Relaxed structures from a DFT study of Si on P's site at the P core of the perfect 60° dislocation in GaP (F-43m)

They can include metastable forms and reference structures, such as a clean host or a free molecule. Learned potentials proposed many of the starting structures, and made any amorphous part.

The defect in the dipole's cell (Ga288P287Si, charge -1), relaxed in r2SCAN:
576
Lattice="18.2202 -18.9769 -0.8794 21.7806 18.9769 0.4988 0 0 15.4207" pbc="T T T"
P 23.797 -0.411 -0.203
P 22.111 -3.562 0.009
Ga 17.626 -2.762 -0.01
Ga 24.328 -2.743 0.015
P 20.06 -6.72 0.143
Ga 22.277 -5.926 0.129
P 15.474 -3.6 0.068
Ga 11.16 -2.936 0.103
P 19.855 -16.202 0.184
Ga 15.494 -15.432 0.232
Ga 22.135 -15.399 0.192
P 22.296 -13.028 0.218
Ga 17.857 -12.252 0.237
Ga 24.565 -12.257 0.246
P 17.901 -9.889 0.237
P 24.62 -9.864 0.22
Ga 20.114 -9.085 0.201
P 26.88 -6.627 0.197
Ga 15.634 -5.955 0.192
P 29.178 -3.258 0.17
P 15.65 -13.072 0.291
Ga 13.528 -9.154 0.349
Ga 26.874 -9.044 0.263
P 13.484 -6.828 0.345
Ga 29.135 -5.708 0.257
Ga 31.665 -2.594 0.433
P 11.328 -9.909 0.473
Ga 9.105 -6.119 0.564
P 38.914 -0.418 0.619
P 32.34 -0.311 0.602
Ga 34.598 0.398 0.615
P 6.883 -6.779 0.675
P 9.091 -3.815 0.662
Ga 4.983 -2.743 0.832
P 35.066 2.743 0.79
Ga 33.105 6.752 0.913
P 5.555 -0.415 1.025
Ga 1.18 0.427 1.004
Ga 30.871 3.794 0.962
P 30.885 6.099 1.018
Ga 7.894 0.355 1.088
P 8.499 2.67 1.117
Ga 28.664 9.878 1.118
Ga 29.063 0.835 1.156
P 28.683 3.124 1.228
P 10.88 5.822 1.24
Ga 26.484 6.833 1.236
P 13.134 9.109 1.243
P 26.45 9.157 1.232
Ga 10.925 3.393 1.288
P 24.332 5.948 1.328
Ga 13.136 6.692 1.302
P 19.877 9.086 1.336
Ga 15.395 9.894 1.309
Ga 22.094 9.887 1.313
P 15.455 12.279 1.303
P 22.147 12.252 1.331
Ga 17.727 13.044 1.344
Ga 24.36 13.073 1.294
P 15.629 2.753 1.442
Ga 24.478 3.588 1.385
P 17.699 5.926 1.376
Ga 19.921 6.719 1.373
P 17.926 15.409 1.394
P 24.535 15.434 1.366
Ga 20.208 16.218 1.407
P 13.82 -0.471 1.528
P 22.314 2.759 1.484
Ga 17.852 3.557 1.466
Ga 15.994 0.393 1.603
P 20.515 -0.415 1.709
P 27.13 -0.295 1.731
Ga 22.686 0.409 1.697
P 18.753 -3.567 1.939
Ga 14.317 -2.798 1.949
Ga 20.943 -2.762 1.909
P 25.57 -3.492 1.981
Ga 27.818 -2.574 2.008
P 16.544 -16.236 2.147
Ga 18.781 -15.404 2.119
Ga 21.187 -12.238 2.145
P 21.24 -9.867 2.131
Ga 23.479 -9.075 2.137
P 16.741 -6.741 2.121
P 23.444 -6.697 2.072
Ga 18.93 -5.929 2.061
Ga 25.68 -5.868 2.098
P 12.198 -3.654 2.125
P 18.95 -13.039 2.158
Ga 14.581 -12.267 2.23
P 27.996 -9.891 2.212
Ga 16.8 -9.097 2.168
P 30.266 -6.594 2.212
Ga 12.35 -5.992 2.239
P 14.614 -9.924 2.26
Ga 32.559 -5.865 2.343
Ga 10.221 -9.156 2.414
P 32.722 -3.489 2.38
Ga 35.065 -2.745 2.446
P 10.195 -6.842 2.466
P 35.602 -0.418 2.55
Ga 31.143 0.65 2.459
Ga 5.847 -5.968 2.632
Ga 37.874 0.397 2.555
P 5.944 -3.625 2.727
Ga 8.155 -2.968 2.652
Ga 34.049 3.607 2.725
P 31.858 2.901 2.838
P 34.16 5.946 2.816
P 2.232 -0.393 2.918
P 8.787 -0.7 2.996
Ga 4.52 0.42 2.955
P 5.017 2.762 2.993
Ga 7.361 3.497 3.046
Ga 29.789 6.829 2.97
P 29.77 9.146 3.024
P 7.465 5.891 3.061
Ga 9.745 6.662 3.147
Ga 12.009 9.955 3.15
P 12.18 2.644 3.243
Ga 27.631 3.808 3.154
P 27.579 6.12 3.159
P 16.523 9.09 3.246
P 23.185 9.095 3.235
Ga 25.375 9.926 3.175
P 25.413 12.268 3.207
P 25.559 2.819 3.341
Ga 14.421 3.524 3.332
P 14.308 5.909 3.252
P 21.037 5.927 3.308
Ga 16.552 6.711 3.29
Ga 23.233 6.736 3.257
Ga 18.766 9.875 3.263
P 18.829 12.244 3.27
Ga 21.069 13.045 3.268
P 21.27 15.408 3.324
Ga 23.513 16.245 3.31
Ga 12.647 0.283 3.39
P 19.001 2.757 3.419
Ga 21.195 3.564 3.394
P 17.168 -0.414 3.582
Ga 19.352 0.4 3.59
Ga 25.989 0.49 3.588
P 23.839 -0.392 3.663
Ga 17.599 -2.758 3.833
P 15.442 -3.593 3.9
P 22.118 -3.552 3.864
Ga 24.336 -2.731 3.864
P 19.859 -16.204 4.037
Ga 22.142 -15.404 4.044
P 20.063 -6.714 3.996
P 26.878 -6.631 4.049
Ga 15.62 -5.946 4.038
Ga 22.281 -5.918 3.982
P 29.163 -3.269 4.012
Ga 15.482 -15.433 4.079
P 15.645 -13.073 4.141
P 22.298 -13.032 4.072
Ga 24.569 -12.266 4.102
Ga 17.853 -12.25 4.088
P 17.902 -9.886 4.09
P 24.621 -9.87 4.075
Ga 20.115 -9.081 4.054
Ga 26.874 -9.049 4.12
Ga 29.132 -5.72 4.106
Ga 11.197 -2.944 4.148
P 10.689 -0.67 4.117
Ga 13.511 -9.117 4.18
P 13.451 -6.778 4.156
P 11.32 -9.899 4.319
Ga 31.621 -2.596 4.288
Ga 9.103 -6.128 4.427
P 32.183 -0.269 4.402
Ga 34.507 0.415 4.449
P 6.884 -6.781 4.538
P 9.105 -3.834 4.544
P 38.921 -0.421 4.469
P 35.043 2.749 4.633
Ga 4.995 -2.747 4.685
Ga 30.897 3.789 4.793
Ga 33.106 6.757 4.76
P 5.552 -0.426 4.882
Ga 7.894 0.317 4.914
Ga 1.196 0.425 4.853
P 30.886 6.094 4.87
P 8.499 2.646 4.976
P 28.727 3.044 5.042
Ga 28.666 9.877 4.976
Ga 10.915 3.348 5.127
P 10.881 5.796 5.09
Ga 26.486 6.834 5.097
P 13.133 9.101 5.097
P 26.453 9.156 5.094
P 17.697 5.922 5.233
P 24.331 5.956 5.189
Ga 13.129 6.681 5.156
Ga 19.918 6.716 5.23
P 19.877 9.083 5.192
Ga 15.392 9.889 5.163
Ga 22.095 9.885 5.169
P 22.152 12.249 5.186
P 15.455 12.276 5.155
Ga 17.727 13.042 5.198
Ga 24.366 13.072 5.152
P 17.928 15.407 5.247
P 24.547 15.43 5.22
P 15.624 2.741 5.298
P 22.308 2.759 5.343
Ga 17.845 3.553 5.322
Ga 24.464 3.601 5.256
Ga 20.212 16.215 5.26
P 13.863 -0.493 5.412
Ga 16.017 0.384 5.479
Ga 22.685 0.41 5.545
P 20.507 -0.413 5.559
P 27.149 -0.329 5.569
P 18.744 -3.564 5.782
P 25.573 -3.496 5.836
Ga 14.346 -2.808 5.824
Ga 20.937 -2.76 5.758
Ga 29.066 0.877 5.756
P 23.446 -6.695 5.925
Ga 18.926 -5.925 5.911
Ga 27.835 -2.631 5.877
P 16.534 -16.236 5.992
Ga 18.774 -15.402 5.964
P 18.947 -13.037 6.007
Ga 21.184 -12.235 5.994
P 21.239 -9.865 5.983
Ga 16.798 -9.093 6.017
Ga 23.479 -9.074 5.988
P 16.735 -6.736 5.966
Ga 25.683 -5.875 5.952
Ga 14.585 -12.254 6.075
P 14.607 -9.909 6.09
P 27.996 -9.904 6.066
P 30.265 -6.6 6.063
Ga 12.37 -6.051 6.116
P 12.258 -3.729 6.068
Ga 32.557 -5.868 6.191
P 32.717 -3.484 6.22
Ga 10.22 -9.169 6.274
P 10.197 -6.857 6.328
Ga 35.061 -2.744 6.291
P 35.561 -0.409 6.37
Ga 37.849 0.399 6.383
Ga 31.359 0.669 6.434
Ga 5.846 -5.97 6.493
Ga 8.153 -2.966 6.523
P 5.942 -3.627 6.59
Ga 34.08 3.627 6.585
P 31.883 2.948 6.703
P 34.164 5.961 6.669
P 2.242 -0.393 6.772
Ga 4.533 0.415 6.81
P 5.017 2.758 6.85
Ga 29.799 6.818 6.829
P 8.788 -0.702 6.894
Ga 7.362 3.477 6.901
P 7.467 5.876 6.918
P 29.77 9.134 6.88
Ga 27.658 3.767 7.002
P 27.598 6.082 7.001
Ga 9.749 6.642 6.997
Ga 12.008 9.946 7.003
Ga 25.377 9.917 7.038
P 12.171 2.622 7.095
P 14.302 5.897 7.106
Ga 16.545 6.703 7.144
Ga 23.232 6.736 7.12
P 16.521 9.083 7.098
P 23.184 9.094 7.094
Ga 18.762 9.871 7.117
P 18.83 12.24 7.122
P 25.413 12.261 7.068
Ga 21.07 13.043 7.121
Ga 12.625 0.26 7.239
P 25.572 2.808 7.191
Ga 14.411 3.509 7.185
P 21.037 5.925 7.166
P 21.276 15.406 7.175
Ga 23.521 16.246 7.16
P 18.999 2.754 7.276
Ga 21.194 3.562 7.257
P 17.178 -0.419 7.455
P 23.853 -0.403 7.509
Ga 19.362 0.4 7.455
Ga 25.996 0.483 7.464
P 22.118 -3.553 7.714
Ga 17.617 -2.763 7.695
Ga 24.341 -2.744 7.724
P 20.062 -6.714 7.846
Ga 22.281 -5.92 7.835
P 15.466 -3.603 7.769
P 19.85 -16.2 7.883
Ga 15.492 -15.43 7.933
Ga 22.131 -15.394 7.888
P 22.294 -13.024 7.922
Ga 24.565 -12.261 7.949
Ga 17.856 -12.25 7.942
P 17.901 -9.886 7.94
P 24.619 -9.867 7.926
Ga 20.115 -9.081 7.906
P 26.879 -6.634 7.904
Ga 15.631 -5.957 7.898
P 29.172 -3.281 7.88
P 15.647 -13.07 7.988
Ga 13.524 -9.156 8.037
Ga 26.874 -9.053 7.971
P 13.477 -6.828 8.017
Ga 29.137 -5.735 7.963
Ga 11.193 -2.969 8.024
P 10.689 -0.696 8.018
Ga 31.64 -2.624 8.148
P 11.323 -9.913 8.177
Ga 9.103 -6.144 8.288
P 38.907 -0.419 8.293
P 32.27 -0.308 8.331
Ga 34.575 0.417 8.326
P 6.882 -6.795 8.395
P 9.1 -3.849 8.412
Ga 4.992 -2.746 8.544
P 35.053 2.756 8.497
Ga 33.108 6.746 8.623
Ga 1.167 0.432 8.678
Ga 30.896 3.779 8.681
P 30.886 6.084 8.734
P 5.549 -0.427 8.755
Ga 7.911 0.3 8.82
P 8.495 2.634 8.849
Ga 28.665 9.862 8.833
P 28.735 3.005 8.919
P 10.881 5.779 8.949
P 26.459 9.121 8.947
Ga 10.909 3.324 8.982
P 24.337 5.944 9.044
Ga 13.126 6.672 9.011
Ga 26.506 6.787 8.957
P 13.13 9.094 8.951
P 19.872 9.08 9.047
Ga 15.39 9.882 9.013
Ga 22.089 9.885 9.025
P 22.147 12.249 9.042
P 15.454 12.27 9.001
Ga 17.724 13.039 9.047
Ga 24.36 13.075 9.004
Ga 24.486 3.589 9.126
P 17.69 5.916 9.087
Ga 19.912 6.713 9.085
P 17.925 15.405 9.089
P 24.543 15.431 9.076
Ga 20.206 16.215 9.102
P 15.614 2.729 9.153
P 22.324 2.755 9.197
Ga 17.837 3.545 9.178
P 13.83 -0.511 9.301
Ga 15.997 0.369 9.342
P 20.535 -0.414 9.41
P 27.168 -0.335 9.442
Ga 22.714 0.407 9.407
P 18.76 -3.568 9.64
Ga 20.95 -2.762 9.617
P 25.576 -3.5 9.696
Ga 14.361 -2.82 9.69
Ga 27.841 -2.639 9.746
Ga 29.101 0.844 9.686
P 16.545 -16.23 9.849
Ga 18.782 -15.401 9.821
P 21.238 -9.864 9.838
Ga 23.478 -9.075 9.843
P 16.746 -6.744 9.824
P 23.444 -6.696 9.78
Ga 18.935 -5.929 9.767
Ga 25.684 -5.878 9.809
P 18.949 -13.036 9.863
Ga 14.592 -12.273 9.933
Ga 21.185 -12.235 9.851
P 14.62 -9.936 9.946
P 27.995 -9.902 9.919
Ga 16.805 -9.101 9.874
P 30.266 -6.604 9.922
P 12.291 -3.798 9.893
Ga 12.381 -6.115 9.962
Ga 32.563 -5.885 10.042
Ga 10.218 -9.191 10.132
P 32.736 -3.51 10.072
Ga 35.08 -2.752 10.145
P 10.196 -6.881 10.185
P 35.638 -0.424 10.22
Ga 37.9 0.4 10.236
Ga 5.843 -5.977 10.345
Ga 31.403 0.663 10.325
P 5.941 -3.632 10.447
Ga 8.158 -2.995 10.399
Ga 34.081 3.622 10.455
P 34.167 5.955 10.531
P 2.18 -0.388 10.606
Ga 4.439 0.439 10.618
P 31.885 2.946 10.586
P 4.997 2.768 10.694
Ga 7.346 3.5 10.748
Ga 29.795 6.802 10.696
P 29.766 9.118 10.737
P 7.458 5.892 10.766
Ga 9.743 6.647 10.844
P 8.774 -0.73 10.864
Ga 27.696 3.701 10.94
P 27.607 6.032 10.869
P 23.182 9.091 10.944
Ga 12.008 9.944 10.857
Ga 25.373 9.919 10.875
P 25.409 12.262 10.914
P 12.159 2.603 10.974
Ga 14.412 3.501 11.047
P 14.297 5.89 10.963
P 21.036 5.924 11.016
Ga 16.542 6.7 11
Ga 23.232 6.731 10.971
P 16.516 9.081 10.953
Ga 18.758 9.87 10.971
P 18.822 12.24 10.975
Ga 21.06 13.044 10.973
P 21.256 15.408 11.024
Ga 23.493 16.247 11.004
P 19.004 2.754 11.125
P 25.584 2.787 11.058
Ga 21.198 3.562 11.107
Ga 12.711 0.272 11.202
P 17.199 -0.423 11.295
Ga 19.375 0.399 11.296
P 23.868 -0.404 11.373
Ga 26.029 0.461 11.366
Ga 17.63 -2.766 11.549
P 15.482 -3.611 11.625
P 22.121 -3.556 11.573
Ga 24.343 -2.746 11.588
P 19.853 -16.2 11.744
Ga 22.132 -15.398 11.749
P 20.063 -6.716 11.706
Ga 22.282 -5.922 11.693
P 29.18 -3.279 11.74
Ga 15.5 -15.43 11.795
P 22.294 -13.027 11.78
Ga 17.859 -12.251 11.8
Ga 24.563 -12.258 11.807
P 17.902 -9.887 11.8
P 24.618 -9.865 11.783
Ga 20.116 -9.082 11.764
Ga 26.873 -9.05 11.826
P 26.879 -6.632 11.762
Ga 15.638 -5.969 11.753
Ga 29.138 -5.728 11.82
P 15.651 -13.07 11.853
Ga 13.531 -9.19 11.889
P 13.495 -6.869 11.862
Ga 11.245 -3.187 11.865
P 10.776 -0.884 11.908
P 11.322 -9.926 12.036
Ga 31.663 -2.643 11.994
Ga 9.098 -6.182 12.148
P 32.394 -0.366 12.13
P 6.872 -6.805 12.248
P 38.92 -0.418 12.169
Ga 34.649 0.402 12.163
P 9.091 -3.89 12.281
Ga 4.95 -2.749 12.377
P 35.067 2.75 12.356
P 5.416 -0.406 12.549
Ga 33.097 6.732 12.485
Ga 1.183 0.43 12.559
Ga 7.674 0.354 12.619
Ga 30.857 3.751 12.57
P 30.878 6.064 12.598
P 8.453 2.644 12.687
Ga 28.658 9.855 12.684
Ga 10.9 3.356 12.845
P 10.873 5.797 12.8
Ga 26.486 6.815 12.784
P 13.13 9.1 12.807
P 26.445 9.139 12.785
P 28.738 2.902 12.869
P 17.697 5.923 12.941
P 24.332 5.938 12.892
Ga 13.128 6.68 12.866
Ga 19.918 6.716 12.938
P 19.873 9.083 12.9
Ga 15.392 9.886 12.871
Ga 22.09 9.885 12.876
P 22.14 12.249 12.893
P 15.454 12.272 12.863
Ga 17.725 13.039 12.906
Ga 24.351 13.07 12.853
P 24.511 15.43 12.919
P 15.63 2.739 13.01
P 22.316 2.754 13.047
Ga 17.85 3.554 13.029
Ga 24.483 3.578 12.983
P 17.93 15.405 12.953
Ga 20.211 16.218 12.966
P 13.914 -0.485 13.187
Ga 16.067 0.385 13.192
P 20.515 -0.417 13.26
P 27.197 -0.332 13.325
Ga 22.688 0.404 13.251
P 18.756 -3.569 13.501
Ga 14.376 -2.823 13.536
Ga 20.946 -2.764 13.473
P 23.441 -6.701 13.637
Ga 18.932 -5.93 13.626
P 25.57 -3.506 13.555
Ga 27.83 -2.618 13.595
P 16.547 -16.234 13.711
Ga 18.782 -15.403 13.683
P 18.949 -13.038 13.722
Ga 21.185 -12.237 13.709
P 21.238 -9.868 13.696
Ga 16.802 -9.1 13.733
Ga 23.476 -9.077 13.701
P 16.743 -6.743 13.686
Ga 25.678 -5.878 13.667
Ga 14.591 -12.264 13.798
P 14.615 -9.923 13.822
P 27.995 -9.894 13.775
P 30.265 -6.595 13.781
Ga 12.414 -6.179 13.816
P 12.352 -3.886 13.754
Ga 32.562 -5.877 13.905
P 32.734 -3.503 13.941
Ga 10.218 -9.189 13.988
P 10.209 -6.882 14.043
Ga 35.077 -2.748 14.005
Ga 29.107 0.779 13.99
P 35.633 -0.424 14.101
Ga 37.893 0.397 14.109
Ga 31.459 0.59 14.052
Ga 5.82 -5.995 14.194
Ga 8.056 -2.997 14.22
P 5.867 -3.655 14.281
Si 10.696 -0.837 14.296
Ga 34.076 3.618 14.312
P 31.898 2.905 14.435
P 34.172 5.953 14.388
P 8.504 -0.682 14.512
P 2.212 -0.389 14.49
Ga 4.491 0.432 14.529
Ga 29.781 6.82 14.542
P 5.004 2.769 14.56
Ga 7.346 3.505 14.605
P 7.459 5.896 14.626
P 29.766 9.133 14.59
Ga 27.651 3.821 14.716
P 27.569 6.125 14.707
Ga 9.742 6.658 14.704
Ga 25.367 9.908 14.732
Ga 12.008 9.953 14.715
P 12.194 2.712 14.827
P 14.316 5.927 14.816
Ga 23.233 6.731 14.821
P 16.526 9.097 14.81
P 23.177 9.088 14.798
Ga 18.767 9.879 14.828
P 18.828 12.247 14.834
P 25.391 12.249 14.767
Ga 21.067 13.048 14.832
P 25.586 2.781 14.904
Ga 14.445 3.55 14.902
P 21.037 5.924 14.871
Ga 16.559 6.722 14.855
P 21.265 15.412 14.889
Ga 23.506 16.248 14.873
Ga 12.625 0.377 14.978
P 19.004 2.756 14.982
Ga 21.197 3.561 14.959
P 17.202 -0.417 15.166
Ga 19.38 0.403 15.162
Ga 25.957 0.415 15.174
